First-principles data

MgPb2SeTe2 (space group Immm) was studied in HSE06 (remark: doubtful: it includes the strain energy of another functional's geometry), where its formation enthalpy equals -0.66 eV per atom.
Within TASK, pyrite-type GeN₂ (space group No. 205) is found to have an E_onset (α = 10 μm⁻¹) of 4.677 eV, a reflectance at 589 nm of 17.90 %, an index of refraction at 589 nm of 2.467, an extinction coefficient at 589 nm of 0.000, an index of refraction at 193 nm of 3.304 and an extinction coefficient at 193 nm of 0.598.
triclinic C₁₀H₁₂As₂O₄ (space group No. 2) was studied in r2SCAN+D3(BJ)-ATM (remark: doubtful), where its mh* (harmonic average over directions) equals 3.919 m_0.
Within HSE06, Zr5WZn2 (space group I4/mmm) (-3% biaxial strain in the (110) plane, other dimensions held) is found to have a calculated band-gap energy of 0.00 eV.
Within r²SCAN, monoclinic Sc₄AsS₄ (space group No. 12) ([100] axis strained uniaxially by +4.5%) is found to have a maximum first-shell Sc–neighbour separation r_max of 2.704 angstrom and an average lateral strain of -0.918 %.
trigonal PbBeZn₂S₄ (space group No. 156) was studied in PBEsol (remark: doubtful: the gap is so narrow that the bands may be inverted), where its average electron effective mass equals 1.12 m_0.
Within HSE06+D3, triclinic C₁₀H₁₅N₃O₈ (space group No. 1) (pressurized to 4 GPa) is found to have a calculated band-gap energy of 5.58 eV.
PoBiBr (space group P3m1) was studied in HSE06+BSE, where its median of the energy distribution of optical transitions equals 3.016 eV.
Within r²SCAN, Fe5Pt4Ni (space group Pmmm) is found to have an atomic volume of 13.4 Å3/atom.
Within PET-OMat-S (machine-learned potential), W2TiVO8 (space group Cmmm) (remark: not the ground state; doubtful: it relaxed to a cell whose proportions differ from the given one's by over 8%) is found to have an atomic volume of 11.5 Å3/atom.
BAl3As2P2 (space group Pm) was studied in PBEsol, where its frequency of the lowest Γ-point optical mode (negative values denote imaginary frequencies) equals 76.32 cm^-1.
Within HISS, orthorhombic CoNi₄Ag₃ (space group No. 65) is found to have a net magnetic moment μ of 0.76 μ_B/atom.